Compound, Space group, System, Method, Formation energy per atom [eV atom⁻¹], measured
Bi₂Hg₂Pt₃, #166, -, r2SCAN+rVV10, -0.13, -
stannite CuZn2InS4, I-42m, -, HSE06, -0.80, -
GaCuRbSb₂O₈, #84, -, r2SCAN, -1.59, -
MgCd3O4, Pmn21, -, r2SCAN, -1.60, -
CuInTiS3, Cmcm, -, r2SCAN, -0.93, -
Sn₁₅CsTe₁₅I, #1, -, r2SCAN+rVV10, -0.33, -
Ni₆TaTe₂, #107, -, r2SCAN, -0.21, -
AlRh₂Nd₂, #64, -, r2SCAN, -0.82, -
Mg₂La₃Si₃, #193, -, r2SCAN+rVV10, -0.52, -
MnBi₁₀Te₇, #164, -, r2SCAN+rVV10, -0.19, -
InNa₃Sb₂, #72, -, r2SCAN+rVV10, -0.47, -
TiO2(B), C2/m, -, r2SCAN+U, -3.29, TiO2 (phase not stated): formation enthalpy -939.7 kJ/mol (298.15 K)
WSnO₄, #62, -, r2SCAN, -1.96, WSnO4 (phase not stated): formation enthalpy -1163 kJ/mol (298 K)
Zr₄Ge₄Sb₃As, #99, -, r2SCAN, -0.67, -
B₆TeO₁₂, #148, -, r2SCAN, -2.18, -
ZrTaC2, R-3m, -, r2SCAN, -0.90, -
LaMnTi2O6, Pmn21, -, r2SCAN, -3.13, -
Mn2FeGa3, P4/mmm, -, r2SCAN, -0.17, -
Ga₁₁CuOs₂₀Hf₁₄, #82, spin-paired calculation, r2SCAN, -0.49, -
Th₂La₃N₄H, #71, -, r2SCAN, -1.42, -
Sr₂Ba₂SiTe₂, #24, -, r2SCAN+rVV10, -1.35, -
Cu₆CaO₈, #12, -, r2SCAN+U+rVV10, -1.03, -
Ga₃₁AuAs₈P₂₄, #160, -, r2SCANh, -0.48, -
Se33S4, C2, -, r2SCAN+rVV10, 0.01, -